Co2NiAg (100) surface [I4/mmm, no. 139], 3.6 Å thick; PET-OMat-S (machine-learned potential); surface energy 1.36 J/m²
SrZrPI (11-20) surface [R3m, no. 160], 8.1 Å thick; r2SCAN; surface energy 0.62 J/m²
CaLa2Ag6 (10-10) surface [P6/mmm, no. 191], 14.3 Å thick; PET-OMat-S (machine-learned potential); surface energy 0.79 J/m²
ordered Mg0.25Hg0.75Se0.25Te0.75 (11-20) surface [R3m, no. 160], 4.5 Å thick; r2SCAN+D4 (remark: doubtful: it includes the strain energy of another functional's geometry); surface energy 0.24 J/m²